## V₃Si₂ (No. 127)
PET-MAD-S 1.6 (machine-learned potential) results
remark: without LO-TO splitting
highest phonon wavenumber at q = 0 (without LO–TO splitting): 523 cm-1